CaNaAs in F-43m was studied in a search for other structures (HSE06, from learned potentials' guesses), where its ΔE from this crystal to the lowest-energy alternative found by structure search equals -10 meV atom⁻¹. Ga2Ni3As in Pnma was studied in a search for other structures (r²SCAN, from learned potentials' guesses), where its ΔE from this crystal to the lowest-energy alternative found by structure search equals -13 meV atom⁻¹. FeMn3BaF11 in R3c was studied in a search for other structures (r²SCAN, from learned potentials' guesses), where its ΔE from this crystal to the lowest-energy alternative found by structure search equals -5 meV atom⁻¹. Within a search for other structures (r²SCAN, from learned potentials' guesses), VSc2ON2 in P-3m1 is found to have a ΔE from this crystal to the lowest-energy alternative found by structure search of 157 meV atom⁻¹. Be4LiN3 in R-3m was studied in a search for other structures (r²SCAN, from learned potentials' guesses), where its ΔE from this crystal to the lowest-energy alternative found by structure search equals -20 meV atom⁻¹. LiBe4BN4 in R-3m was studied in a search for other structures (r²SCAN, from learned potentials' guesses), where its ΔE from this crystal to the lowest-energy alternative found by structure search equals -53 meV atom⁻¹. Within a search for other structures (r²SCAN, from learned potentials' guesses), Zn3Fe2SiS8 in Aem2 is found to have a ΔE from this crystal to the lowest-energy alternative found by structure search of 4 meV atom⁻¹.